BaMg, (101)-cut slab, about 12 Å thick by HSEsol+SOC -> density of states within about 0.2 eV of the Fermi energy 0.818 states/eV per atom
Hf5Fe4Zn (110) surface [P4/mmm], 6.6 Å film by PBEsol -> mean nearest-neighbour distance 2.617 angstrom, vertical distance between the film's topmost and bottommost nuclei 4.466 angstrom, separation of the closest pair of atoms 2.512 angstrom
Rb3TlTa2S2Br10 [Pmm2] by r²SCAN -> calculated band gap 1.98 eV
Ga7AlAs8 [P3m1], Fe substituting for Ga (site 2 of 7), 1 in 21 by PBEsol (remark: doubtful: the moment doesn't fit the electron count, so bands are partly filled on this k-mesh) -> net spin magnetic moment per cell 3.98 Bohr magnetons, maximum local spin moment 2.893 Bohr magnetons
Ir2CoAl4 [R-3m], neutral aluminum-site vacancy (11-fold site), 28-atom cell, from the pure elements by mBEEF (remark: doubtful: it includes the strain energy of another functional's geometry) -> E_f 4.01 eV
Hf3FePt12 [P4/mmm], tantalum replacing hafnium (site 1 of 2), 1 in 6 by r²SCAN -> substitutional energy 1.77 eV
zirconium disilicide [C2/c] by PBEsol -> density of states within about 0.4 eV of the Fermi energy 0.260 states/eV per atom
Zr3CAs [Cmcm], phosphorus replacing arsenic, 1 in 6 by optPBE-vdW -> density of states within about 0.4 eV of the Fermi energy 0.451 states/eV per atom
Ir2Rh [P-3m1] by LDA -> density of states within about 0.2 eV of the Fermi energy 1.022 states/eV per atom, avg. Fermi velocity v_F 6.169 10⁵ m/s
Ti3SnC [Cmcm] by HSEsol -> density of states within about 0.4 eV of the Fermi energy 0.474 states/eV per atom
W2IrRh [I4/mmm] by r²SCAN -> density of states within about 0.2 eV of the Fermi energy 0.416 states/eV per atom, avg. Fermi velocity v_F 7.716 10⁵ m/s
SrCuZnGe2, (100)-cut slab, about 9 Å thick (on the ordered crystal's own axes), with Cd for the outermost Zn by HSE06 -> E_vac − E_F 3.86 eV
Mg7TiH16 [Fm-3m], neutral magnesium-site vacancy (site 2 of 2), 24-atom cell by PBEsol -> density of states within about 0.4 eV of the Fermi energy 0.185 states/eV per atom, net spin magnetic moment per cell 0.887 Bohr magnetons, maximum local spin moment 0.425 Bohr magnetons
YIrSi3 [I4mm] by rMS-RPBEl -> density of states within about 0.4 eV of the Fermi energy 0.283 states/eV per atom
Hf2TaSe3Te3 [P3m1], neutral tantalum antisite on the hafnium site (next to 6 Te), 36-atom cell by HSE06+D3(BJ) -> density of states within about 0.4 eV of the Fermi energy 0.313 states/eV per atom
CaMgAu2 (110) surface [P4/mmm], 7.2 Å film by r2SCAN+SOC (remark: doubtful) -> density of states within about 0.2 eV of the Fermi energy 0.533 states/eV per atom